DFT (r2SCAN) gives a (210)-oriented Ti4O3N surface (space group Pm-3m, No. 221) (terminated by a half-occupied layer of Ti2O2, with Ti2ON beneath) a directionally averaged mean tensile surface stress f of 3.2 N/m.